First-principles data

| Formula | Space group | System | Functional | Remark | Result |
|---|---|---|---|---|---|
| PdRhIn2 | P4/mmm | - | LDA | - | formation energy -0.48 eV/atom |
| La₂AlSi (lanthanum aluminum silicide) | Amm2 | - | WC | - | average DOS within approximately ±0.2 eV of the Fermi level 0.956 states/eV per atom; ⟨v_F⟩ 2.542 10⁵ m/s; ħω_p (directional average) 2.920 eV; mean ρ_0 × λ over crystal directions 18.10 10⁻¹⁶ Ω m² |
| intermetallic WIrTiAl | F-43m | in the NbIrTiAl lattice | MACE-MPA-0 (machine-learned potential) | - | lowest optical-branch frequency at the BZ center (negative for an imaginary mode) 49.53 cm-1 |
| TaPt5 | Cmmm | - | HSE | - | formation energy -0.66 eV/atom |
| Ti4IrRh | P4/mmm | - | r2SCAN+D3(BJ)-ATM+SOC | - | formation energy -0.73 eV/atom |
| NaAgS (sodium silver sulfide) | P4/nmm | - | r²SCAN | - | cell volume per atom 19.6 Å3/atom |
| intermetallic YMgPd₆ | P4/mmm | in the CaMgPd₆ lattice | LDA | - | average DOS within approximately ±0.2 eV of the Fermi level 0.897 states/eV per atom |
| VCoSi (vanadium cobalt silicide) | F-43m | +0.8% isotropic strain within the (001) plane | LDA | - | ΔE vs. the undeformed cell 1.930 meV/atom; ⟨σ_∥⟩ (tension positive) 3.109 GPa |
| Ti3Ru4Pt | Pmmm | - | GGA-PBEsol | - | calculated band gap 0.00 eV |
| LaYBi2 | C2/m | - | HSE | - | average DOS within approximately ±0.4 eV of the Fermi level 0.106 states/eV per atom |
| Si3GeC4 | P-43m | - | PET-OMAD-S (machine-learned potential) | - | longitudinal sound speed in the polycrystalline material 10.34 km/s; polycrystalline transverse sound velocity 6.447 km/s; Debye temperature from elastic constants 959.5 K |
| Ag1 Cl6 Cs1 Fr1 In1 | F-43m | - | PBEsol+SOC | doubtful | hole effective mass (harmonic mean over directions) 0.674 m₀ |
| Mo1 S5 Se1 W2 | Cm | - | GFN1-xTB (tight binding) | doubtful: it relaxed to a cell whose proportions differ from the given one's by over 8% | cell volume per atom 17.4 Å3/atom |
| intermetallic ZrZnSn₂ | P4/mmm | - | OFR2 | - | formation energy -0.17 eV/atom |
| LaRhBiO₆ (lanthanum rhodium bismuth oxide) | P312 | - | optB88-vdW | - | average DOS within approximately ±0.2 eV of the Fermi level 0.531 states/eV per atom; spin polarization near the Fermi level -56.36 %; maximum site-projected spin moment 0.540 μ_B |
| intermetallic ScTa₂Fe₃ | P4/mmm | - | GGA-PBEsol | - | magnetization M 0.16 μB/atom |